First-principles data

Task: estimate the LDA result for an isolated sheet of Janus SSeSn in No. 156 (3 monolayers) (remark: doubtful).
Answer: ionization potential (IP) 6.49 eV

Q: What does PBEsol give for a (11$\bar{2}$0)-oriented film of HfZr (approx. thickness 10 Å, Ga instead of the outermost Hf)?
A: The work function φ is 3.67 eV.